PBEsol gives Li-Si co-doped h-BN-like AlN (2.08% Li, 4.17% Si of cation sites), constrained to be planar (stress-free, Al45Si2LiN48 SQS supercell, one configuration) (remark: the same calculation in HSE06 missed its lab check) a computed Eg (counting any defect levels) of 3.25 eV. LAK on r²SCAN geometries predicts that an In atom (bonded to 5 O; 3.88 Å from the defect) at an O vacancy (charge 0; the missing O was bonded to 3 In; nearest metals In at 1.5 Å, In at 1.9 Å, In at 2.7 Å, In at 2.8 Å and Zn at 2.9 Å) in amorphous ternary oxide containing indium and zinc in a mole ratio of 5 to 1 (remark: such values missed their lab check, which had only other elements; a learned potential made the glass) has a ¹¹⁵In NMR quadrupolar coupling parameter C_Q of 195 MHz. r²SCAN with half a core hole gives an O atom (of a hydroxyl; neighbours In at 2.14 Å (which has 5 O), In at 2.17 Å (6 O); H at 0.966 Å; 0.97 Å from the defect) at interstitial H (charge +1; as a hydroxyl; nearest metals In at 2.8 Å, Zn at 2.8 Å, In at 2.9 Å, Ga at 3.4 Å and In at 3.7 Å) in In-Ga-Zn oxide (amorphous, 10:1:1 metal atomic ratio) (broadened by 1 eV, energy scale aligned to the experimental peak of ZnO) (remark: not checked against measurements; a learned potential made the glass; includes a lasting rearrangement of the glass) an O K-edge σ_abs at peak 1 of 4 of 0.92 Mb, an absolute height of the 2nd of 4 peaks in the oxygen K-edge absorption spectrum of 0.96 Mb, an O K-edge XANES peak cross-section (peak 3 of 4) of 1.08 Mb and an oxygen K-edge X-ray absorption cross section at peak 4 of 4 of 0.44 Mb. r2SCAN gives Ru (P63/mmc) (in shear on (0001) along [2-1-10], other stresses relaxed) (remark: past the first instability in r2SCAN) a length of the most stretched Ru–Ru bond at 10.5% shear strain of 2.785 Å, a length of the most stretched Ru–Ru bond at 14% shear strain of 2.847 Å, a length of the most stretched Ru–Ru bond at 15.9% shear strain of 2.883 Å, a length of the most stretched Ru–Ru bond at 17.5% shear strain of 2.915 Å, a length of the most stretched Ru–Ru bond at 18.4% shear strain of 2.933 Å and a length of the most stretched Ru–Ru bond at 19.2% shear strain of 2.952 Å. HSE06 at r²SCAN's lattice predicts that Be on Ga's site next to P on N's site in wurtzite GaN (P63mc) (charge 0, Cs symmetry, local vibrational mode: the 3rd highest of 6, mostly of atoms other than the defect's Be, in a phonon gap) (remark: its lab check passed, but had no case like this) has a harmonic vibrational frequency of 445 cm-1. rev-vdW-DF2 on r²SCAN+rVV10 geometries gives the reaction Si-O + HCl → Si-Cl + H-O of one molecule with one Si-O bond in amorphous Si4O5N2 network (for one representative 1.62 Å Si–O bond, attacked Si coordinated by 3 O and 1 N, leaving O by 2 Si, Si–O–Si angle 124°) (remark: barely checked against measurements; a learned potential made the glass; probably about 0.2 eV too low, to judge by coupled cluster on molecules; the attacked bond doesn't fully break) a transition state energy ETS (referenced to the free gas and pristine glass) of 1.65 eV and an activation energy Ea from the lowest-energy pre-reaction state at the bond of 1.66 eV. r²SCAN + T-matrix gives Sb on Al's site in wurtzite AlN (P63mc) (neutral) (remark: not checked against measurements) a first (lowest) phonon-scattering resonance frequency, from phase shifts, whether sharp or broad of 2.7 THz. DD-PBE0 on HSE06 geometries gives a nearest-neighbor Hf_{In}–O_{i} pair in bixbyite In2O3 (charge 0, spin 1/2, on the In site with 6 O at a mean 2.19 Å, about C1 symmetry, nucleus: In with 6 O at 2.09 to 2.22 Å, 3.8 Å from the atom with the most spin) (remark: this charge is never the stable one) an indium-115 quadrupole coupling constant eQV_zz/h of 146 MHz and a Voronoi spin population of the atom of 0.001 electrons. rev-vdW-DF2 predicts that the reaction Hf(CH3)(Cp)* → Hf(Cp)* + CH3* on Hf/N-terminated HfN(100) has a dTS(Hf-C), breaking bond of 3.87 Å, a modulus of the imaginary harmonic frequency of the transition structure on a rigid slab of 41 cm-1, a net atomic Bader charges summed over the adsorbate in the transition state of -0.34 e and a ZPE correction to the forward barrier of 0.02 eV. r²SCAN+rVV10 gives a surface O atom (bonded to 3 Zn, and to In of the adsorbate; level with the adsorbate-free surface's top heavy atom) beside the adsorbed product of the step O-H* + InCp → O-In* + CpH on ZnO(0001) (wurtzite, hydroxylated, 5.6 bridging OH/nm²) (surface coverage 0.92 nm⁻²) (remark: the slab has an unscreened polarization field; the product may have lower forms) a minimum O–Zn bond length of 2.05 Å, a largest bond length d(O–Zn) of 2.19 Å and an O–In bond length to the adsorbate of 2.10 Å. transition-state theory on r²SCAN+rVV10 gives the reaction Mg-O + NH3 → Mg-NH2 + H-O of one molecule with one Mg-O bond in amorphous CaMgSi2O6 network (at one 1.97 Å Mg–O bond chosen for a low-energy product, with the attacked Mg bonded to 4 O and the leaving O bonded to 1 Si and 2 Mg at 112° and 125° to the bond) (remark: not checked against measurements; a learned potential made the glass; other bonds change too; the search is unsure in glasses with a metal; includes the molecule's move from another atom, where it may react more easily; the attacked bond doesn't fully break; no tunnelling or back reaction) a log10(k/s⁻¹) at 400 °C, with the molecule already next to the bond of 2.6 and a log10(k/s⁻¹) at 900 °C, with the molecule already next to the bond of 7.2. r2SCAN predicts that an O atom (bonded to 2 Ga and 1 Zn; 3.19 Å from the defect) at an O vacancy holding one H (charge -1; as H on metal; the missing O was bonded to 2 Ga and 1 Zn; nearest metals Ga at 1.9 Å, Zn at 2.1 Å, Ga at 2.6 Å, Zn at 3.0 Å and Zn at 3.1 Å) in amorphous Ga-Zn oxide (Ga:Zn = 1:1) (remark: not checked against measurements; a learned potential made the glass; metals trap two of the electrons; without the cell's charged background, about 0.2 eV higher per unit of positive charge; with the core hole its sign may differ) has an O 1s binding energy shift in the initial-state approximation, relative to the O mean in the pristine film of -0.33 eV and an O 1s binding energy shift without final-state effects, relative to the same atom in the absence of the defect of -0.26 eV. HSE06 predicts that the Br_{O} defect in hexagonal GeO2 (chemical potentials referenced to the elemental phases) (remark: not checked against measurements) has a formation energy ΔEf with the Fermi level at the center of the bandgap of 2.66 eV, an equilibrium charge state for a mid-gap Fermi level of 1 e, an E_f(q = +3, EF = E_VBM) of -1.52 eV, an E_f(q = +1, EF = E_VBM) of -0.14 eV and an E_f(q = -1, EF = E_VBM) of 9.46 eV. r2SCAN gives H_i in a-In-Si-O (In:Si = 14:1) (S3 (152-atom structural model)) (remark: a learned potential made the glass; the activation energy is too high, to judge by measurements on In-Ga-Zn oxides) an effective long-range hopping barrier with the deepest site as energy zero, charge +1 of 1.31 eV. HISS gives interstitial O near the interface of amorphous Al2O3 on amorphous In3GaZn2O8 (2.2 Å into the amorphous Al2O3 from interface 1, bonded to 1 Al + 1 In + 1 O at charge +2, bonded to 2 Al + 1 In at charge -2) (remark: one site in one model; the defect moves or rebonds away from this site; not converged with the cell's size; its depth differs with its charge; the same calculation in HSE06 missed its lab check) a (-1/-2) charge transition level above the VBM of amorphous In3GaZn2O8 of 2.59 eV. PBEsol on r²SCAN+rVV10 geometries predicts that perovskite SrZrO3 with 1 Ga for Zr and 1 F for O in 8 formula units (lowest arrangement found, stress-free, space group P1, pseudocubic axes a ≤ b ≤ c) (remark: this method missed its lab check) has an ion-clamped dielectric constant in the a direction of 4.56, a relative permittivity at optical frequencies for E ∥ b of 4.57 and a cc component of the high-frequency dielectric tensor ε∞ of 4.47. HSE06 predicts that a nearest-neighbor B_{Si}–Li_{i} pair in alpha-quartz SiO2 (P3221) (charge +1, spin 1/2, about C1 symmetry, nucleus: O with 2 Si at 1.60 to 1.63 Å, 2.51 Å from the atom with the most spin) has a Fermi contact hyperfine coupling a_iso of ¹⁷O of -4.46 MHz, an axial component of the ¹⁷O hyperfine tensor, (A∥ − A_iso)/2 of -13.0 MHz, a quadrupolar coupling constant χ of oxygen-17 of -5.19 MHz, a quadrupolar asymmetry parameter ηQ of 0.45, a Voronoi spin population of the atom of 0.068 electrons and a l = 0 projected spin population in the atom's PAW sphere of 0.001 electrons. LDA gives polar o-HfO2 with 12.5% of the cations replaced by Sc and 3.12% of the O sites left vacant as compensation (+2% biaxially strained (001) film, disorder represented by a single Hf28Sc4O62 SQS, concerted polarization flip via Pbcm as the oxygens pass between cations from one side of their plane to the other) (remark: not checked against measurements; includes an atom's hop to another site) an activation barrier for ferroelectric switching of 156.1 meV per formula unit, a reaction energy of polarization switching, E_final − E_initial, without dopant rearrangement of 12.6 meV per formula unit and a Ps = ΔP/2 along the c axis of 67.8 μC/cm2. HSE06 predicts that silicon on the hafnium site near the interface of a-HfO2 on a-SiO2 (0.3 Å from interface 2 in a-HfO2, coordinated by 7 O) (remark: one site in one model) has a total spin magnetic moment (q = +1) of 1 Bohr magnetons, a shortest bond length of the Si atom, to O, charge state +1 of 1.579 Å, an IAO partial charge on Si (charge state +1) of 1.76 e and a largest Hirshfeld-projected spin on any one atom, an O atom, charge state +1 of 0.59 Bohr magnetons. HSE06 predicts that V_O with added N near the a-Al2O3/a-InGaZnO4 interface (a-InGaZnO4 side of interface 1, d = 2.4 Å) (remark: one site in one model; a metastable level; the glass itself may hold the carrier; the defect moves or rebonds away from this site; includes a wider rearrangement of the stack; this method missed its lab check) has a (+5/+4) charge transition level above the VBM of amorphous InGaZnO4 of 2.25 eV. PBEsol on HSE06 geometries predicts that a substitutional Tc impurity at the Ga site in β-Ga2O3 (charge +1, spin 3/2, on the Ga site with 6 O at a mean 2.00 Å, about Cs symmetry, nucleus: Ga with 6 O at 1.92 to 2.13 Å, 3.1 Å from the atom with the most spin, mean of 2 alike) has a nuclear quadrupole coupling constant (NQCC) of gallium-69 of 11.0 MHz and a Voronoi spin population of the atom of 0.012 electrons. ωB97X-D3(BJ) gives the reactant complex of the gas-phase reaction CoCp2 + Si(OH)3(Si(OH)3) → Co(Si(OH)3)Cp + Si(OH)3(cyclo[CHCHCHCHCH]) (doublet; second reactant: a molecular model of an oxygen vacancy, which is an Si-Si bond; surface modeled: silica) a distance between the Co and C atoms whose bond is broken in the reaction of 2.08 Å, a MBO of the Co–C bond that breaks in the reaction of 2.29, a length of the Si-Si bond cleaved in the reaction of 2.33 Å, a Mayer BO for the Si-Si bond that undergoes cleavage of 0.89, a d(Co–Si) for the bond formed by the reaction of 4.48 Å and a MBO of the Co–Si bond that forms in the reaction of 0.00. PBEsol ΔSCF on r²SCAN+rVV10 geometries gives a C atom (bonded to 3 H and C; one of 3 alike) of intact adsorbed (2,4-dimethylpentadienyl)(ethylcyclopentadienyl)ruthenium on adsorbate-free W(110) (surface coverage 0.88 nm⁻²) (remark: not checked against measurements; partly dissociated, with a bond stretched by over 18%) a core-level C 1s binding-energy shift (relative to C bonded to 3 H and C in gaseous Ru(EtCp)(dmpd), C-C 1.50 Å, after adding the adsorbate-free surface's work function) of -0.37 eV. HSE06 (relaxed in HSE06) gives an interstitial O2 molecule in amorphous Ga-Zn oxide (Ga:Zn = 1:2) (at a site beside a void where it rests at charge 0 as a triplet O2 molecule, with O bonded to Zn at 2.46 Å, and O bonded to Zn at 2.36 Å) (remark: a learned potential made the glass; not checked against measurements, and a related check on crystals missed; one site in one model) an effective U parameter (correlation energy) of 0.52 eV. LAK on r²SCAN geometries predicts that an O atom (neighbours Zn at 1.99 Å (which has 5 O), Zn at 2.05 Å (4 O), In at 2.06 Å (4 O), Zn at 2.07 Å (5 O); 2.98 Å from the defect) at an O vacancy holding one H (charge +1; as H on metal; the missing O was bonded to 2 In and 2 Zn; nearest metals Zn at 1.9 Å, In at 2.3 Å, Zn at 2.6 Å, In at 2.7 Å and Zn at 3.1 Å) in amorphous In-Zn oxide (In:Zn = 1:2) (remark: such values missed their lab check; a learned potential made the glass) has a ¹⁷O QCC (C_Q) of -3.31 MHz and a ηQ of 0.45. LAK on r²SCAN geometries gives an O atom (bonded to 2 Ga and 1 Zn; 3.17 Å from the defect) at an O vacancy holding two H (charge +2; as one H on metal and a hydroxyl; the missing O was bonded to 1 In, 1 Ga and 1 Zn; nearest metals Zn at 1.9 Å, Ga at 2.1 Å, In at 2.9 Å, Ga at 3.3 Å and Ga at 3.3 Å) in In-Ga-Zn oxide (amorphous, 1:2:1 metal atomic ratio) (remark: such values missed their lab check; a learned potential made the glass) a ¹⁷O QCC (C_Q) of 4.69 MHz. ωB97M-V//ωB97X-D3(BJ) predicts that dissociative electron ionisation of an isolated PH2(NiPr2) molecule into PH(NiPr2)⁺, atomic hydrogen and 2 outgoing electrons (remark: not checked against measurements) has a thermochemical threshold Eth(0 K) of 9.39 eV. LDA predicts that polar o-Hf0.25Zr0.75O2 with 6.25% of the cations replaced by Gd and 1.56% of the O sites left vacant as compensation (mechanically free, single Zr23Hf7Gd2O63 SQS, monodomain, long axis as 1, polarization as 3, sign of P taken from the fluorite reference) (remark: not checked against measurements) has a C44 of 83 GPa, a C55 of 82 GPa and a C66 of 117 GPa. r2SCAN gives an O atom (bonded to 1 In, 1 Ga and 2 Zn; 2.83 Å from the defect) at interstitial H (charge +1; as a hydroxyl; nearest metals Ga at 2.4 Å, Zn at 2.5 Å, Ga at 2.8 Å, Zn at 2.9 Å and Ga at 3.1 Å) in In-Ga-Zn oxide (amorphous, 3:2:1 metal atomic ratio) (remark: not checked against measurements; a learned potential made the glass; without the cell's charged background, about 0.2 eV higher per unit of positive charge; with the core hole its sign may differ) an O 1s binding energy shift in the initial-state approximation, relative to the O mean in the pristine film of 0.20 eV and an O 1s binding energy shift without final-state effects, relative to the same atom in the absence of the defect of -0.03 eV. PBEsol on rescaled r²SCAN geometries gives an unsupported (111) film with a thickness of 1.18 nm, made of Mo (Im-3m) (13 atomic planes, ordered array of 5.8 Cl adatoms per nm² on the upper surface, at 300 K, current flow in the [10-1] direction) (remark: not checked against measurements) a ballistic electrical conductance per unit width with a rigid -0.2 eV shift of the Fermi level of 6.69 G₀/nm, a ballistic electrical conductance per unit width with a rigid -0.1 eV shift of the Fermi level of 6.29 G₀/nm, a ballistic electrical conductance per unit width with a rigid +0.1 eV shift of the Fermi level of 7.57 G₀/nm and a ballistic electrical conductance per unit width with a rigid +0.2 eV shift of the Fermi level of 5.01 G₀/nm. RPBE//r²SCAN+rVV10 gives the reaction I* + H* → HI(g) (recombinative desorption) at neighbouring atoms of two dimers in one row (Si-I and Ge-H) on otherwise clean 2×1-reconstructed Si(001) surface (A_cell = 2.36 nm²) (remark: r2SCAN+rVV10 missed its lab check on barriers; a state with two lone dangling bonds may have a lower, spin-polarized form; no saddle was found) an activation energy Ea of 1.54 eV. rev-vdW-DF2 gives the reaction Ru(tmm)(CO)3* → Ru(CH2C(CH)CH2)(CO)3* + H* on Al-terminated RuAl(100) precovered with 14.9 Al per nm² (1.61 nm² cell, tmm: trimethylenemethane) (remark: this method missed its lab check on clean surfaces' barriers; the surface itself rearranges; an adsorbed state may be short-lived; the layer is metastable; a lower path, on which other bonds change too, may exist) a forward activation barrier from the adsorbed reactant of 2.19 eV.